According to vdW-DF-cx, MoZrHfS6 [P-31m, no. 162] has an electronic DOS in a window of about ±0.4 eV centered on the Fermi energy of 0.422 states/eV per atom.

At the HSE level, PtNi3Ca8 [Pm, no. 6] (-1.6% axial strain in the [001] direction) shows an electronic DOS in a window of about ±0.4 eV centered on the Fermi energy of 0.472 states/eV per atom.